| compound | space group | system | functional | optical dielectric constant ε∞ with the gap opened to match HSE06 | total (electronic + ionic) dielectric constant with the gap shifted to that of HSE06 |
|---|---|---|---|---|---|
| CsCl-type KH | Pm-3m | carriers: holes | PBEsol, with the gap widened to HSE06's | 2.9 | 10.7 |
| K3TlF4 | R3m | carriers: electrons | PBEsol, with the gap widened to HSE06's | 2.4 | 14.6 |